We ran HSE06 + Boltzmann transport with a constant relaxation time on alpha-Mg (crystal structure from r2SCAN) (remark: the same calculation in r2SCAN missed its lab check on Hall coefficients for a constant mean free path; a component's sign depends on the scattering that is assumed) and found that its ordinary R_H at 295 K (H ∥ a, low-field limit, negative if electron-like) is -0.150 ×10⁻¹⁰ m³/C, its ordinary part of the weak-field Hall coefficient at 295 K for H//c (R_H < 0 if electron-like) is -0.877 ×10⁻¹⁰ m³/C and its ordinary Hall coefficient R_0 in the weak-field limit at 295 K, averaged over directions (negative for electron-like carriers) is -0.392 ×10⁻¹⁰ m³/C. When disorder due to antisite defects in Mo3Al (Pm-3n) (long-range atomic order 0.75, ordered limit 1, random limit 0) is calculated with PBEsol, the density is 8.74 g/cc and the volumetric strain with respect to the ideal crystal with an equal number of sites (error bar of at least 0.5 percentage points) is 1.1 %. When a C atom (in C4H9S; bonded to 2 H, C and S) of reacted BuSH (split into C4H9S (on Mo) and H (on Mo)) on Mo(110), with half a layer of O in threefold hollows (2×1) (coverage 0.89 per nm²) is calculated with r²SCAN ΔSCF on r²SCAN+rVV10 geometries (remark: its lab check passed, but had no case like this; other products may be lower), the C 1s BE (vs. E_F, one-point calibration to experiment) is 284.63 eV. When the reaction [C4H7O]* + Ru(PhEt)(Et-chd) → [C4H7O]Ru(PhEt)* + Et-chd (Ru(PhEt)(Et-chd) = (1-ethyl-1,4-cyclohexadiene)(ethylbenzene)ruthenium) at a full inhibitor layer of butanal (bound by butanal → C4H7O* + ½ H2; 5.6 per nm²) on bare (100) face of TiN (A = 1.78 nm², P = 10 Pa) is calculated with transition-state theory on r²SCAN+rVV10 (remark: not checked against measurements; from a constrained structure, not a true saddle; its electronic state is in doubt; with estimated vibrations), the Arrhenius activation energy for reaction from the adsorbed state (250 °C) is 5.03 eV, the base-10 logarithm of the Arrhenius A factor for reaction from the adsorbed precursor state in s⁻¹ at 250 °C is 13.9 and the log10(k/s⁻¹) from the adsorbed state at 250 °C is -34.6. We ran LAK on r²SCAN geometries on an In atom (neighbours O at 2.13, 2.17, 2.17, 2.22, 2.24 and 2.38 Å; nearest metal Zn at 2.80 Å; 3.72 Å from the defect) at an O vacancy holding one H (charge 0; as H on metal; the missing O was bonded to 3 In and 1 Zn; nearest metals Zn at 1.6 Å, In at 2.1 Å, In at 2.2 Å, In at 3.6 Å and In at 3.6 Å) in a-InGaZnO (In:Ga:Zn = 4:1:1) (remark: not checked against measurements; a learned potential made the glass; the isotropic part lacks core polarization; this form is never the stable one in HSE06) and found that its isotropic part of the ¹¹⁵In hyperfine tensor is 55.9 MHz, its ¹¹⁵In hyperfine coupling tensor principal component (smallest in magnitude) is 53.2 MHz, its ¹¹⁵In hyperfine interaction along the principal axis of second-strongest coupling is 53.6 MHz and its ¹¹⁵In A-tensor principal value (largest by absolute value) is 61.0 MHz. We ran HSE06 on r²SCAN geometries on an In atom (bonded to 5 O; 2.60 Å from the defect) at interstitial H (charge -1; as a hydroxyl; nearest metals Zn at 2.4 Å, Zn at 2.5 Å, In at 2.6 Å, Zn at 2.7 Å and In at 2.9 Å) in amorphous In-Zn oxide (In:Zn = 1:5) (remark: such values missed their lab check, which had only other elements; a learned potential made the glass; it may ionize in a larger cell; metals trap two of the electrons, and in HSE06 such forms are almost never as stable as charge +1) and found that its ¹¹⁵In quadrupolar coupling constant C_Q is 191 MHz. We ran r2SCAN on an extra O atom in amorphous Mo2C (mean over cells, without zero-point energy) (remark: not checked against measurements; a learned potential made the glass) and found that its absorption energy per atom at the most stable site relative to triplet-state O2 gas is -2.56 eV. We ran HSE06-D3(BJ)//r²SCAN+rVV10 on the reaction O-H* + MoOF4 → O-MoOF3* + HF on β-Si3N4(0001) surface terminated with 6.0 OH nm⁻² and 6.0 NH nm⁻² (1.50 nm² supercell) (remark: not checked against measurements; the slab has a lower form) and found that its overall reaction energy, separated reactants to separated products is -0.44 eV. When N replacing O next to an In monovacancy in InGaZnO4 (P2/m) (ordered cation distribution, stable (not metastable) configuration for each charge state) is calculated with HSE06 (remark: depends on the cell's size; the supercell may bias an open shell's anisotropy; not checked against measurements), the CTL (+2/+1) referenced to the valence band edge, cell volume changed hydrostatically by -1.5% is 2.217 eV, the (+2/+1) charge transition level above the VBM at +2% biaxial strain in the (001) plane is 2.156 eV and the defect level E(+2/+1) − E_v, uniaxially stressed along [100] to +1% strain is 2.325 eV. When the etch step *AlCl + *Cl → AlCl2(g) (the Al is an adatom, and takes Cl from the terrace) on Cl-covered Al(111) (3.6 Cl atoms per nm² on the terrace) (1.10 nm² surface cell) is calculated with r²SCAN+rVV10 (remark: not checked against measurements; another form of the site takes a further ligand with no barrier; other bonds change too; the open-shell product is less sure), the E_rxn to the isolated products is 1.60 eV. We ran DD-PBE0 on HSE06 geometries on a substitutional Al impurity next to a substitutional Al impurity in diamond cubic Si (charge -1, spin 1/2, about D3d symmetry, nucleus: Si with 4 Si at 2.35 to 2.36 Å, 3.74 Å from the atom with the most spin, mean of 6 alike) and found that its site spin magnetisation (Voronoi-cell integration) is 0.027 electrons. We ran rev-vdW-DF2 on *SiClI2 → *SiI2 + *Cl on C54-TiSi2(111) (Si-terminated) (remark: this method missed its lab check) and found that its energy barrier for the surface reaction from the adsorbed initial state is 0.24 eV. When an unsupported 8-cation-layer (011) slab cleaved from ferroelectric o-Hf0.5Zr0.5O2 (Pca21) (polar along c, Hf and Zr ordered in alternate layers, after adsorption of 1 H2O on each face of the 37 Å² cell) is calculated with r²SCAN on r²SCAN+rVV10 geometries (remark: not checked against measurements; it may have no barrier to the lower form; sensitive to the arrangement of H; only metastable), the vacuum level (VL) offset of the +P face with respect to the −P face is -2.01 eV. We ran a mean-field microkinetic model on optB88-vdW//rev-vdW-DF2 (worse than guessing on published processes) on rhodium thermal ALD on the Rh(111) surface by alternating Rh(CH2CHCH2)(CO)2 and (CH3)2NNH2 pulses (doses: 10 Pa for 2 s then 100 Pa for 10 s, with 5 s purges) (remark: this model missed its lab check; the model has no sink for the precursor's carbon, so any that stays limits growth; unlimited, CVD-like growth from an endless supply of gas, with solid C favoured) and found that its net Rh loading per cycle at T = 300 °C is 74 atoms/nm² and its net Rh loading per cycle at T = 400 °C is 3100 atoms/nm². When the gas-phase dissociative ionization e⁻ + c-C3F6O → C3F5O (SMILES FC(F)(F)[C]1OC1(F)F) + F⁺ + 2 e⁻ (parent molecule: hexafluoropropylene oxide) is calculated with ωB97M-V//ωB97X-D3(BJ), the 0 K thermochemical limit for the reaction is 22.52 eV. When gaseous Co(CO)4 (name: tetracarbonylcobalt) is calculated with ωB97M-V//ωB97X-D3(BJ) (remark: a ground state's spin is unsure), the energy of the optimised cation relative to the vertically ionised molecule is -0.85 eV. When one He atom in amorphous phase of AlN (in a ring of 4 Al and 4 N atoms at the bottleneck of a single cell, with a closest contact of 2.00 Å (He–Al), centered 1.26 Å from the nearest atom in the unperturbed amorphous structure) is calculated with PBE0-D3(BJ) on r²SCAN+rVV10 geometries (remark: not checked against measurements; a learned potential made the glass; bonds of the glass change), the permeation barrier (highest point on the lowest-barrier path through the glass, relative to the free gas) is 2.52 eV and the overall diffusion barrier along the optimal minimum-energy path (MEP) through the glass, referenced to the lowest-energy site is 2.30 eV. We ran r2SCAN on a Zn atom (bonded to 4 O; 3.91 Å from the defect) at interstitial H (charge -1; as H on metal; nearest metals Zn at 1.7 Å, Zn at 1.7 Å, Zn at 2.8 Å, Ga at 2.8 Å and Zn at 3.1 Å) in amorphous Ga-Zn oxide (Ga:Zn = 1:2) (remark: not checked against measurements; a learned potential made the glass; usually not the lowest form at this charge; without the cell's charged background, about 0.2 eV higher per unit of positive charge; with the core hole its sign may differ) and found that its Zn 1s BE shift (initial state only) vs. mean Zn BE of the defect-free film is -0.02 eV and its ΔE_B(Zn 1s, initial state) with respect to the same site in the defect-free cell is -0.25 eV. When an adlayer of atomic N on Si-terminated MnP-type RhSi(011) (axes b < a < c) (surface cell area 1.58 nm²) is calculated with r²SCAN+rVV10//rev-vdW-DF2 (remark: not checked against measurements; the surface itself rearranges; at best metastable in rev-vdW-DF2; may be too high, as it was run without spin; may be far too high, as forms that rebuild the surface were set aside), the mean reaction energy per adsorbate for forming the adlayer from N2(g), at 12.6 nm⁻² is 0.55 eV. We ran RPBE//r²SCAN+rVV10 on the reaction MoO2Cl2 → MoO2Cl* + Cl* (dissociative adsorption) on bare Au(111) (1.16 nm² cell) (remark: not checked against measurements) and found that its reactant adsorption energy (negative if bound) is 0.44 eV and its reaction energy with the separated reactants as the zero of energy, to the product is 1.22 eV. When an O atom (bonded to 2 In and 1 Ga; 3.90 Å from the defect) at interstitial H (charge +1; as a hydroxyl; nearest metals Zn at 2.3 Å, In at 2.5 Å, Zn at 2.6 Å, In at 2.6 Å and In at 2.8 Å) in a-InGaZnO (In:Ga:Zn = 2:2:1) is calculated with HSE06 on r²SCAN geometries (remark: such values missed their lab check; a learned potential made the glass), the ¹⁷O quadrupolar coupling constant C_Q is 3.17 MHz. We ran PBE0-D3(BJ)/SMD//B3LYP-D4 with 12 explicit outer waters on the complexation of aqueous [Sn(OH)4(H2O)2] by H2O2 to form [Sn(HO2)(OH)3(H2O)2] with loss of H2O (ligand, in any protonation state: peroxide) (remark: not checked against measurements, and ωB97M-V/SMD's mean absolute error on binding constants is 1.8 log units) and found that its log K at 25 °C is 0.4. When polar orthorhombic (Pca21) HfO2 with Ni on 6.25% of the cation sites and compensating vacancies on 3.12% of the O sites (stress-free, one quasi-random Hf30Ni2O62 cell, single domain, axis 1 the long one and 3 along the polarization as counted from fluorite) is calculated with PBEsol (remark: not checked against measurements), the elastic constant C11 is 354 GPa, the elastic constant C22 is 366 GPa, the elastic constant C33 is 379 GPa, the elastic constant C23 is 130 GPa, the elastic constant C13 is 116 GPa and the elastic constant C12 is 142 GPa. When the band of the bend of OH bonded to two Hf (the highest in wavenumber of 5 such; one mode per cell) at the reacting site before the step O-H* + O-HfCl3* → (O)2HfCl2* + HCl (earlier: HfCl4 binds at O-H and loses Cl as HCl) on hydroxyl-terminated monoclinic HfO2(-111) with 2.3 terminal and 2.3 bridged OH per nm² (cell area 1.3 nm²) is calculated with r²SCAN+rVV10 (remark: not checked against measurements), the I_IR per cell (E ⊥ surface) is 0.9 km/mol. When Si–H bond cleavage in SiF3-H by OH⁻ in aqueous solution (associative attack at 1 molar etchant, with 3 more water molecules included explicitly) is calculated with ωB97M-V/C-PCM//B3LYP-D4 (remark: this method missed its lab check), the Gibbs free energy of the reactant complex relative to the separated reactants at 25 °C is 36.5 kJ/mol, the free energy of the adduct intermediate relative to the isolated reactants at 25 °C is -83.0 kJ/mol, the Gibbs energy of the second transition state relative to the separated reactants (Si-O forms, Si-H breaks and 3 H transfers, 25 °C) is 26.4 kJ/mol and the G_rel of the product complex (25 °C, reference: infinitely separated reactants) is -172.5 kJ/mol. We ran harmonic transition-state theory on rev-vdW-DF2 on the reaction AlCpI* → AlI* + (Cp)* on Al/Rh-terminated RhAl(110) (remark: this method missed its lab check on barriers) and found that its log10 of the forward rate constant in s⁻¹ at 200 °C is 10.3, its log10 of the forward rate constant in s⁻¹ at 300 °C is 10.9, its log10 of the forward rate constant in s⁻¹ at 400 °C is 11.3 and its log10 of the backward rate constant in site⁻¹ s⁻¹ at 300 °C and unit coverages is 10.5. When rutile TiO2 with 2 Ti replaced by Sc and 1 oxygen vacancy in a supercell of 8 formula units (0% biaxially strained (001) film, most stable arrangement identified, orthorhombic Imm2, axes as in ideal rutile, taking a ≤ b) is calculated with r²SCAN+rVV10 (remark: not checked against measurements; undoped rutile TiO2 comes out much too soft; includes local shifts around the defects), the average polar displacement of Ti along a is 0.054 angstrom, the b component of the average Ti polar displacement is 0.054 angstrom, the polar displacement parallel to c averaged over titanium sites is 0.000 angstrom and the P_ion (formal charges) is 7.6 μC/cm². We ran rev-vdW-DF2 on the (110) facet of CoAl, Al/Co-terminated, with adsorbed NH (surface cell area 0.91 nm²) (remark: not checked against measurements; the program warned about an electronic state) and found that its adlayer formation energy per adsorbate at 11.0/nm², with gaseous NH3 and H2 as reference states is -0.27 eV. When the gas-phase dissociative electron attachment e⁻ + PtMe3 → PtMe2⁻ + CH3 is calculated with PBE0-D3(BJ)//ωB97X-D3(BJ) (remark: not checked against measurements), the 0 K thermochemical limit for the reaction is 0.45 eV. When gaseous Ti(NHMe)(OMe)3 (name: trimethoxo(methylamido)titanium) is calculated with ωB97M-V//ωB97X-D3(BJ), the N 2p AO contribution to the ionized MO (vertical ionization) is 70 %, the H 1s AO contribution to the ionized MO (vertical ionization) is 10 %, the Ti 3d AO contribution to the ionized MO (vertical ionization) is 8 %, the O 2p AO contribution to the ionized MO (vertical ionization) is 7 % and the RMS radius of the orbital vacated by vertical ionization is 1.6 angstrom. When an N atom (in C6H19N2Si, which has no bond to the surface; bonded to H, 2 C and Si) of reacted SiMe2(NMe2)2 (turned into C6H19N2Si (with H from the slab, with no bond to the surface)) on Ru(0001)-(1×1)-H with H in all fcc hollows (adsorption density 0.99 nm⁻²) is calculated with RPBE ΔSCF on r²SCAN+rVV10 geometries (remark: its lab check passed, but had no case like this; other products may be lower; the hole is probably overscreened in this small cell; a charge-transfer final state, so the main line may lie higher), the N 1s BE (vs. E_F, one-point calibration to experiment) is 401.91 eV. When a 3-atom W cluster on bare CoSi2(111), ending in a Si-Co-Si trilayer is calculated with r²SCAN+rVV10 (remark: this method missed its lab check; reactions weren't searched for, so a lower one may exist), the ΔE (surface-bond-breaking vs lowest-energy intact configuration) is -1.67 eV.